Calculated properties

compound & space group & system & method & maximum displacement of a host atom from its unrelaxed position [Å] \\
\hline
NbSi$_{3}$C$_{4}$ & P3m1, no. 156 & neutral native niobium interstitial, 32-atom cell & PBE & 1.418 \\
GeSiCSn & R3m, no. 160 & neutral silicon vacancy, 28-atom cell & PBE & 0.447 \\
Zn6SSe5 & P3m1 & neutral Zn interstitial, 48-atom cell & PBEsol & 0.270 \\
PbSb2O6-type strontium metaantimonate & - & neutral lithium in an interstitial position, 27-atom cell & PBEsol & 0.168 \\